First-principles data

rev-vdW-DF2 run on the reaction chain-C6* → CCCCC* + C* on Mo(321), chain-C6: a chain of bare carbon atoms finished: carbon–carbon distance in the transition structure (bond being broken) = 2.23 Å, imaginary frequency of the transition state (magnitude, rigid slab) = 273 1/cm, Bader charge on the adsorbate in the transition state (net) = -3.81 e, ZPE correction to the forward barrier = -0.03 eV
rev-vdW-DF2 run on CCCHCC* dissociation into CHCC* and C2* on the Al/Ni-terminated NiAl(110) surface finished: carbon–carbon distance in the transition structure (bond being broken) = 2.26 Å, imaginary frequency of the transition state (magnitude, rigid slab) = 273 1/cm, Bader charge on the adsorbate in the transition state (net) = -2.98 e, ZPE correction to the forward barrier = -0.07 eV
rev-vdW-DF2 run on C–C scission step star-C4* → CCC* + C* on the Ru (0001) facet, star-C4: three bare carbon atoms around a fourth finished: carbon–carbon distance in the transition structure (bond being broken) = 2.13 Å, imaginary frequency of the transition state (magnitude, rigid slab) = 425 1/cm, Bader charge on the adsorbate in the transition state (net) = -1.50 e, ZPE correction to the forward barrier = -0.06 eV
rev-vdW-DF2 run on CCHCHCCHCHCHCO* → CHCHCHCCHCHC* + CO* on Rh(211) finished: carbon–carbon distance in the transition structure (bond being broken) = 1.79 Å, imaginary frequency of the transition state (magnitude, rigid slab) = 393 1/cm, Bader charge on the adsorbate in the transition state (net) = -0.89 e, ZPE correction to the forward barrier = -0.04 eV
rev-vdW-DF2 run on the reaction cyclo[CCCH(O)CHCHCH]* → CHCHCHCCCHO* on Ir(211) finished: carbon–carbon distance in the transition structure (bond being broken) = 2.22 Å, imaginary frequency of the transition state (magnitude, rigid slab) = 410 1/cm, Bader charge on the adsorbate in the transition state (net) = -0.81 e, ZPE correction to the forward barrier = -0.09 eV
rev-vdW-DF2 run on reaction CH2CN* → CH2* + CN* on Si-terminated IrSi(011) (axes b < a < c) (remark: the barrier may be far too high, as the path may not begin at the reactant's lowest pose) finished: carbon–carbon distance in the transition structure (bond being broken) = 1.86 Å, imaginary frequency of the transition state (magnitude, rigid slab) = 379 1/cm, Bader charge on the adsorbate in the transition state (net) = -1.30 e, ZPE correction to the forward barrier = -0.06 eV
rev-vdW-DF2 run on the reaction CHCHCHC* → CHCHCH* + C* on Si-terminated C54-TiSi2(111) (remark: the saddle has no imaginary mode on a rigid slab; the barrier may be too low, as DFT didn't follow the whole path) finished: carbon–carbon distance in the transition structure (bond being broken) = 2.34 Å, Bader charge on the adsorbate in the transition state (net) = -3.62 e, ZPE correction to the forward barrier = -0.11 eV
rev-vdW-DF2 run on the reaction cyclo[C(CHCH3)CHCHCHCH]* → cyclo[C(CH)CHCHCHCH]* + CH3* on Ni-terminated δ-Ni2Si(100) (axes b < a < c) finished: carbon–carbon distance in the transition structure (bond being broken) = 2.15 Å, imaginary frequency of the transition state (magnitude, rigid slab) = 304 1/cm, Bader charge on the adsorbate in the transition state (net) = -0.54 e, ZPE correction to the forward barrier = -0.09 eV
rev-vdW-DF2 run on CH3C* → CH3* + C* on Ru/Si-terminated RuSi(110) (CsCl structure) finished: carbon–carbon distance in the transition structure (bond being broken) = 2.20 Å, imaginary frequency of the transition state (magnitude, rigid slab) = 243 1/cm, Bader charge on the adsorbate in the transition state (net) = -1.15 e, ZPE correction to the forward barrier = -0.07 eV
rev-vdW-DF2 run on C2H2(a) → 2 CH(a) over the Al/Co-terminated CoAl(110) facet finished: carbon–carbon distance in the transition structure (bond being broken) = 2.11 Å, imaginary frequency of the transition state (magnitude, rigid slab) = 331 1/cm, Bader charge on the adsorbate in the transition state (net) = -1.96 e, ZPE correction to the forward barrier = -0.07 eV
rev-vdW-DF2 run on dissociation of adsorbed CH3CH into adsorbed CH3 and CH on Ni/Si-terminated NiSi(010) (lattice parameters b < a < c) (remark: the surface itself rearranges) finished: carbon–carbon distance in the transition structure (bond being broken) = 2.14 Å, imaginary frequency of the transition state (magnitude, rigid slab) = 308 1/cm, Bader charge on the adsorbate in the transition state (net) = -1.03 e, ZPE correction to the forward barrier = -0.09 eV
rev-vdW-DF2 run on the reaction CCCCC* → CCCC* + C* on Si-terminated TaSi2(10-12) (remark: the surface itself rearranges) finished: carbon–carbon distance in the transition structure (bond being broken) = 2.23 Å, imaginary frequency of the transition state (magnitude, rigid slab) = 264 1/cm, Bader charge on the adsorbate in the transition state (net) = -5.61 e, ZPE correction to the forward barrier = -0.03 eV
rev-vdW-DF2 run on CH2C* → CH2* + C* on Si-terminated Mo3Si(110) finished: carbon–carbon distance in the transition structure (bond being broken) = 2.08 Å, imaginary frequency of the transition state (magnitude, rigid slab) = 450 1/cm, Bader charge on the adsorbate in the transition state (net) = -2.06 e, ZPE correction to the forward barrier = -0.09 eV
rev-vdW-DF2 run on reaction cyclo[C(CHCH)CCCHCH]* → cyclo[C(CH)CCCHCH]* + CH* on Si-terminated NiSi2(111) (remark: the surface itself rearranges) finished: carbon–carbon distance in the transition structure (bond being broken) = 2.28 Å, imaginary frequency of the transition state (magnitude, rigid slab) = 67 1/cm, Bader charge on the adsorbate in the transition state (net) = -3.93 e, ZPE correction to the forward barrier = -0.07 eV